Simulation summary

According to HSE12s, Ag3AlS4 in Pc has a density of states within about 0.4 eV of the Fermi level of 0.468 states/eV per atom. According to optB88-vdW, Mo3Pt12Al in P4/mmm, tetragonal (at the lattice parameters of Cr3Pt12Al) has a density of states within about 0.4 eV of the Fermi level of 0.946 states/eV per atom, a spin polarisation near the Fermi level of 11.95 % and a largest spin moment on one atom of 1.295 μB. At the GGA-PBEsol level, La2Cu2O5 in Pbam (+1.2% biaxial strain in the (001) plane) shows a density of states within about 0.4 eV of the Fermi level of 0.250 states/eV per atom, an energy relative to the unstrained cell of 2.659 meV/atom and a mean in-plane stress, positive in tension of 2.756 GPa. According to r²SCAN, ordered Mg0.5Zn0.5ZrPt2 in R3m, rhombohedral (R3m ordering, 50% unlike pairs) has a density of states within about 0.4 eV of the Fermi level of 0.488 states/eV per atom and an energy relative to the R-3m order with 100% unlike pairs of 63.38 meV/atom. At the vdW-DF2 level, Ga7N2P2Sb3 in R3m, rhombohedral shows a density of states within about 0.4 eV of the Fermi level of 0.127 states/eV per atom. According to rev-vdW-DF2, TiMo3SSe7 in Cm, monoclinic (2 GPa) has a density of states within about 0.4 eV of the Fermi level of 0.365 states/eV per atom. At the r²SCAN level, Ga6AlN6Sb in R3m, rhombohedral shows a density of states within about 0.4 eV of the Fermi level of 0.086 states/eV per atom. At the r²SCAN level, Sc8Ru6CoRh in Cmmm, orthorhombic (+1.5% strain applied along the [010] axis) shows a density of states within about 0.4 eV of the Fermi level of 0.689 states/eV per atom, an energy relative to the unstrained cell of 2.292 meV/atom and a uniaxial stress, positive in tension of 3.164 GPa. At the r²SCAN level, TiCoSi in Pnma, orthorhombic (4 GPa) shows a density of states within about 0.4 eV of the Fermi level of 0.701 states/eV per atom. According to HSE, TaNb2Mo3 in P4/mmm, tetragonal has a density of states within about 0.4 eV of the Fermi level of 0.609 states/eV per atom. According to BEEF-vdW, CoRuNi2 in Pmm2 (P4mm order) has a density of states within about 0.4 eV of the Fermi level of 1.426 states/eV per atom, a spin polarisation near the Fermi level of -24.70 % and a largest spin moment on one atom of 1.288 μB. According to optB88-vdW, ordered WSnS2.5Se1.5 in P3m1, trigonal has a density of states within about 0.4 eV of the Fermi level of 0.300 states/eV per atom. At the r²SCAN level, CaCoNiSi2 in I-4, tetragonal shows a density of states within about 0.4 eV of the Fermi level of 0.488 states/eV per atom, a spin polarisation near the Fermi level of 7.71 % and a largest spin moment on one atom of 0.948 μB. According to MS-B86bl, Sr2Mg2ZnAu3Al4 in Cm, monoclinic (remark: doubtful) has a density of states within about 0.4 eV of the Fermi level of 0.352 states/eV per atom. At the GGA-PBEsol level, CoPt2Ni9 in P4/mmm, tetragonal (-1.6% strain applied along the [100] axis) shows a density of states within about 0.4 eV of the Fermi level of 1.446 states/eV per atom, a spin polarisation near the Fermi level of -56.12 %, a largest spin moment on one atom of 1.783 μB, an energy relative to the unstrained cell of 1.526 meV/atom and a uniaxial stress, positive in tension of -2.705 GPa. At the SG4 level, Ta5Sn3 in I4/mcm (remark: doubtful: the average over energy may be far from the value at the Fermi level itself, and can even change the other way) shows a density of states within about 0.4 eV of the Fermi level of 0.573 states/eV per atom. According to vdW-DF-cx, MgCoNi3O8 in R-3m, rhombohedral has a density of states within about 0.4 eV of the Fermi level of 0.697 states/eV per atom. According to HSE06+D3(BJ), C18H8N4Se2 in C2/m, monoclinic (1 GPa) has a density of states within about 0.4 eV of the Fermi level of 0.065 states/eV per atom. According to GFN1-xTB (tight binding), Ge7Si4C3 in R3m, rhombohedral has a density of states within about 0.4 eV of the Fermi level of 0.144 states/eV per atom. At the HSE12s level, Fe13Ge3 in Pm-3m, cubic (-3% strain applied along the [111] axis) shows a density of states within about 0.4 eV of the Fermi level of 0.269 states/eV per atom, a spin polarisation near the Fermi level of -22.23 % and a largest spin moment on one atom of 3.229 μB. According to GGA-PBEsol, La4Pd3Rh in P-1, triclinic (under biaxial strain of -1% in the (001) plane) has a density of states within about 0.4 eV of the Fermi level of 0.695 states/eV per atom, an energy relative to the unstrained cell of 1.284 meV/atom and a mean in-plane stress, positive in tension of -0.875 GPa. At the HSEsol level, metallic lithium in I4/mmm, tetragonal shows a density of states within about 0.4 eV of the Fermi level of 0.401 states/eV per atom. According to r²SCAN, CaTa7O9 in P4/mmm, tetragonal (at the lattice parameters of BaTa7O9) has a density of states within about 0.4 eV of the Fermi level of 0.201 states/eV per atom, a shear modulus (Hill average) of 116.8 GPa, a Young's modulus (Hill average) of 295.6 GPa, an elastic constant C11 of 505.1 GPa, an elastic constant C12 of 99.53 GPa and an elastic constant C13 of 91.95 GPa. At the GGA-PBEsol level, W2MoSi5C8 in R3m, rhombohedral shows a density of states within about 0.4 eV of the Fermi level of 0.341 states/eV per atom. According to r²SCAN, FeCoPd4Ni10 in C2/m, monoclinic has a density of states within about 0.4 eV of the Fermi level of 0.980 states/eV per atom, a spin polarisation near the Fermi level of -66.65 % and a largest spin moment on one atom of 3.118 μB. At the GGA-PBEsol level, Hf6Zn4InPb in I4/mmm, tetragonal (under biaxial strain of +3% in the (001) plane) shows a density of states within about 0.4 eV of the Fermi level of 0.761 states/eV per atom and a mean in-plane stress, positive in tension of 3.399 GPa. According to PBEsol+SOC, Mg2GdAg in I4/mmm, tetragonal has a density of states within about 0.4 eV of the Fermi level of 1.164 states/eV per atom, a largest spin moment on one atom of 6.867 μB and a largest orbital moment on one atom, in size of 0.100 μB. According to HSE, VSnTeS2Se in Cm has a density of states within about 0.4 eV of the Fermi level of 0.200 states/eV per atom, a spin polarisation near the Fermi level of 5.57 % and a largest spin moment on one atom of 1.573 μB. At the r²SCAN level, HfNb3Co8Cu4 in Pm-3m, cubic shows a density of states within about 0.4 eV of the Fermi level of 0.625 states/eV per atom. Experimentally, AlMn (τ, P4/mmm) has an ordered moment of 1.94 μB (for Mn). At the GGA-PBEsol level, AlMn in P4/mmm, tetragonal (remark: not the ground state) shows a density of states within about 0.4 eV of the Fermi level of 1.404 states/eV per atom and a largest spin moment on one atom of 1.620 μB. According to DFT-LDA, SbSe2 in Pa-3, cubic has a density of states within about 0.4 eV of the Fermi level of 0.828 states/eV per atom. According to r²SCAN+rVV10, InBi4Se7 in P-3m1, trigonal (remark: doubtful: the average over energy may be far from the value at the Fermi level itself, and can even change the other way) has a density of states within about 0.4 eV of the Fermi level of 0.238 states/eV per atom.